Calculated properties

a free-standing (111) film of 5 cation layers cut from monoclinic (P21/c) Hf0.5Zr0.5O2, Hf and Zr in alternate planes, with 3 HCl taken up on each face per 49 Å² cell by LDA on r²SCAN+rVV10 geometries (remark: not checked against measurements) -> E_surf (mean of both faces, relative to the crystal and free HCl at 0 K) -0.14 J/m2, relative energy (references: bulk monoclinic P21/c and free HCl, 0 K) -44.5 meV per cation, adsorption energy per HCl relative to the bare film (negative if favorable) -1.757 eV
iridium monosilicide(100) (space group Pnma, No. 62), outer planes as cut: Ir2/Si/Si/Ir2 at depths of 0.0/1.0/1.8/2.8 Å, axes: 5.6 × 3.3 × 6.3 Å by optB88-vdW//rev-vdW-DF2 (remark: not checked against measurements) -> E_surf (at mid-range chemical potentials) 3.00 J/m2
ruthenium(20-23) (space group P63/mmc, No. 194), unreconstructed, terrace ending in a close pair of planes, vicinal to (10-11), second lowest-energy edge termination in PBEsol, whose least coordinated atom is Ru with 7 neighbours by DFT-PBEsol (remark: not checked against measurements) -> E_surf 3.56 J/m2
unsupported 10-cation-layer ZrO2 (101) slab cleaved from the tetragonal P42/nmc phase, indexed on a 3.6 × 3.6 × 5.2 Å cell, bare by one-shot HSE06 on r²SCAN+rVV10 orbitals and geometries (remark: not checked against measurements) -> E_surf (mean of both faces) 1.16 J/m2, ΔE vs. bulk monoclinic (P21/c) 261.5 meV per cation, bulk energy of the parent phase with respect to monoclinic P21/c bulk 96.6 meV per cation
freestanding anatase (I41/amd) TiO2 (112) slab with 6 cation layers, with 1 H2O taken up on each face per 29 Å² cell by LDA on r²SCAN+rVV10 geometries (remark: the same calculation in r2SCAN+rVV10 missed its lab check) -> E_surf (mean of both faces, relative to the crystal and free H2O at 0 K) 0.22 J/m2, adsorption energy per H2O relative to the bare film (negative if favorable) -1.586 eV
unsupported (100) nanosheet comprising 6 cationic layers of antipolar Pbca-HfO2, indexed on a 10.0 × 5.2 × 5.0 Å cell, with 2 HCl taken up on each face per 26 Å² cell by one-shot HSE06 on r²SCAN+rVV10 orbitals and geometries (remark: not checked against measurements) -> E_surf (mean of both faces, relative to the crystal and free HCl at 0 K) -0.10 J/m2, relative energy (references: bulk monoclinic P21/c and free HCl, 0 K) 29.9 meV per cation, bulk energy of the parent phase with respect to monoclinic P21/c bulk 56.9 meV per cation, adsorption energy per HCl relative to the bare film (negative if favorable) -1.688 eV
Rh2Si(111) (space group Pnma, No. 62), outer planes as cut: Si/Si/Rh/Rh at depths of 0.0/0.2/0.8/1.0 Å, axes: 5.5 × 3.9 × 7.4 Å by rev-vdW-DF2 (remark: not checked against measurements) -> E_surf (at mid-range chemical potentials) 2.41 J/m2, E_surf (Si-poor limit) 2.48 J/m2, E_surf (Si-rich limit) 2.34 J/m2
platinum silicide(100) (space group Pnma, No. 62), outer planes as cut: Pt/Pt/Si/Si at depths of 0.0/0.1/1.0/1.9 Å, axes: 5.7 × 3.6 × 6.0 Å by rev-vdW-DF2 (remark: not checked against measurements) -> E_surf (at mid-range chemical potentials) 1.94 J/m2, E_surf (Si-poor limit) 1.74 J/m2, E_surf (Si-rich limit) 2.13 J/m2
7-cation-layer α-Al2O3(01-12) slab (corundum, R-3c) in vacuum, indexed on a 4.8 × 4.8 × 13.0 Å cell, bare by one-shot HSE06 on r²SCAN+rVV10 orbitals and geometries (remark: not checked against measurements) -> E_surf (mean of both faces) 2.17 J/m2, energy relative to the bulk α (corundum, R-3c) phase 470.3 meV per cation
unsupported (111) thin film of fluorite-structured CeO2 (Fm-3m) with 5 cation layers, with 1 × (O replaced by 2 F) on each face per 51 Å² cell by LDA on r²SCAN+rVV10 geometries (remark: not checked against measurements) -> E_surf (mean of both faces, relative to the crystal and free HF and H2O at 0 K) 0.48 J/m2, energy relative to the bulk cubic (fluorite, Fm-3m) phase and free HF and H2O at 0 K 151.5 meV per cation, ΔE per O → 2 F exchange vs. the bare slab (HF in, H2O out, negative if favorable) -1.730 eV, abs. face-to-face vacuum-level offset 0.00 eV
cobalt monosilicide(301) (space group P213, No. 198), outer planes as cut: Co/Co/Co/Co at depths of 0.0/0.2/0.3/0.5 Å by optB88-vdW//rev-vdW-DF2 (remark: not checked against measurements) -> E_surf (at mid-range chemical potentials) 2.72 J/m2